{"formula": "Fe₂OF₃", "sg": "Pmn2₁", "xc": "DFT (PBEsol)", "remark": "not the ground state; doubtful", "DOS within ~0.4 eV of EF [states/eV per atom]": 0.724, "spin polarization around the Fermi energy [%]": -86.00}